Calculated properties

We ran r2SCAN+rVV10 on a (116)-oriented surface of In2CuAsTe2 (I-4m2) (Te termination above CuIn2As) and found that its surface relaxation Δz of the outer Te atoms (relative to the slab center, outward positive) is 0.10 Å. When the (14-50) surface of Bi6WO12 (R-3) (ending in 2 Bi (out of Bi6WO4) over 2 O, 2 O, Bi4WO4 (out of Bi6WO4) and 2 O) is calculated with r²SCAN, the surface relaxation Δz of the outer Bi atoms (relative to the slab center, outward positive) is -0.15 Å. We ran r²SCAN on a (101)-oriented surface of PtYSi (Pnma) (Y2PtSi termination above Pt) and found that its surface relaxation Δz of the outer Si atoms (relative to the slab center, outward positive) is -0.13 Å, its surface relaxation Δz of the outer Pt atoms (relative to the slab center, outward positive) is -0.37 Å and its surface relaxation Δz of the outer Y atoms (relative to the slab center, outward positive) is -0.03 Å. When the (110) surface of Sr2Ta2O7 (Cmcm) (ending in SrO over O) is calculated with r²SCAN, the surface relaxation Δz of the outer Sr atoms (relative to the slab center, outward positive) is -0.17 Å and the surface relaxation Δz of the outer O atoms (relative to the slab center, outward positive) is -0.01 Å. When a (110)-oriented surface of PdSe2O5 (C2/c) (SeO termination above 2 O) is calculated with r2SCAN+rVV10, the surface relaxation Δz of the outer Se atoms (relative to the slab center, outward positive) is -0.04 Å and the surface relaxation Δz of the outer O atoms (relative to the slab center, outward positive) is 0.07 Å. We ran r²SCAN on the (110) surface of CdZnS2 (Pmc21) (ending in CdZnS2 over CdZnS2) and found that its surface relaxation Δz of the outer Zn atoms (relative to the slab center, outward positive) is -0.58 Å and its surface relaxation Δz of the outer Cd atoms (relative to the slab center, outward positive) is -0.46 Å. We ran r²SCAN on a (0001)-oriented surface of rhombohedral Ti2CuS4 (half a layer of Ti termination above Cu and 3 S) and found that its surface relaxation Δz of the outer Ti atoms (relative to the slab center, outward positive) is -0.42 Å. We ran r²SCAN on the (101) surface of Mg8Pd (I4/mmm) (ending in half a plane of Mg2Pd over 3 Mg) and found that its surface relaxation Δz of the outer Mg atoms (relative to the slab center, outward positive) is 0.22 Å and its surface relaxation Δz of the outer Pd atoms (relative to the slab center, outward positive) is -0.51 Å. We ran r²SCAN on a (131)-oriented surface of ordered Ge0.0625Si0.9375 (P-1) (GeSi15 termination above GeSi15) and found that its surface relaxation Δz of the outer Ge atoms (relative to the slab center, outward positive) is 0.51 Å. When a (100)-oriented surface of AlY5 (P4/mmm) (half a layer of Y termination above Y2Al) is calculated with r²SCAN, the surface relaxation Δz of the outer Y atoms (relative to the slab center, outward positive) is -0.15 Å. When a (100)-oriented surface of CoMoW2B3 (Cmcm) (CoMoW2B3 termination above CoMoW2B3) is calculated with r²SCAN, the surface relaxation Δz of the outer W atoms (relative to the slab center, outward positive) is -0.12 Å, the surface relaxation Δz of the outer Mo atoms (relative to the slab center, outward positive) is -0.12 Å, the surface relaxation Δz of the outer Co atoms (relative to the slab center, outward positive) is -0.04 Å and the surface relaxation Δz of the outer B atoms (relative to the slab center, outward positive) is -0.08 Å. When the (110) surface of Cu3PSe4 (Pmn21) (ending in CuSe over CuSe and Cu) is calculated with r²SCAN, the surface relaxation Δz of the outer Se atoms (relative to the slab center, outward positive) is 0.07 Å and the surface relaxation Δz of the outer Cu atoms (relative to the slab center, outward positive) is -0.74 Å. When the (10-2) surface of C3H5LiO4 (P21/c) (ending in half a plane of H over LiO) is calculated with r2SCAN+rVV10, the surface relaxation Δz of the outer H atoms (relative to the slab center, outward positive) is 0.01 Å. When a (110)-oriented surface of L12 Rh3Nb (half a layer of Rh termination above NbRh) is calculated with r²SCAN, the surface relaxation Δz of the outer Rh atoms (relative to the slab center, outward positive) is -0.14 Å. When a (102)-oriented surface of MnTbSi (P4/nmm) (Si termination above Tb and Mn) is calculated with r²SCAN, the surface relaxation Δz of the outer Si atoms (relative to the slab center, outward positive) is -0.21 Å. When a (110)-oriented surface of ordered Sc3.5Ga1.5N (Cmmm) (half a layer of Ga termination above Sc and Ga) is calculated with r²SCAN, the surface relaxation Δz of the outer Ga atoms (relative to the slab center, outward positive) is -0.27 Å. We ran r²SCAN on the (10-10) surface of ErHg3 (P63/mmc) (ending in 2 Hg over ErHg) and found that its surface relaxation Δz of the outer Hg atoms (relative to the slab center, outward positive) is -0.03 Å. When a (10-14)-oriented surface of ordered Ta0.5Nb0.5C (R-3m) (TaNbC2 termination above TaNbC2) is calculated with r²SCAN, the surface relaxation Δz of the outer C atoms (relative to the slab center, outward positive) is 0.03 Å, the surface relaxation Δz of the outer Ta atoms (relative to the slab center, outward positive) is -0.15 Å and the surface relaxation Δz of the outer Nb atoms (relative to the slab center, outward positive) is -0.15 Å. When a (010)-oriented surface of In4PdCa (Cmcm) (half a layer of In termination above In) is calculated with r²SCAN, the surface relaxation Δz of the outer In atoms (relative to the slab center, outward positive) is -0.19 Å. When a (101)-oriented surface of Co2ErSi2 (I4/mmm) (half a layer of Er termination above Co) is calculated with r²SCAN, the surface relaxation Δz of the outer Er atoms (relative to the slab center, outward positive) is -0.22 Å. When the (100) surface of AgInO(SO4) (C2/c) (ending in O over O and AgInOS) is calculated with r²SCAN, the surface relaxation Δz of the outer O atoms (relative to the slab center, outward positive) is -0.19 Å. When a (001)-oriented surface of RuNiSrO6 (C2) (half a layer of Sr termination above 3 O) is calculated with r2SCAN+U, the surface relaxation Δz of the outer Sr atoms (relative to the slab center, outward positive) is -0.49 Å. We ran r²SCAN on a (001)-oriented surface of Sn2MgO3 (Pnma) (Sn termination above O) and found that its surface relaxation Δz of the outer Sn atoms (relative to the slab center, outward positive) is -0.20 Å. When the (10-11) surface of CaSc2S3 (P-3m1) (ending in half a plane of Ca over S) is calculated with r²SCAN, the surface relaxation Δz of the outer Ca atoms (relative to the slab center, outward positive) is 0.03 Å.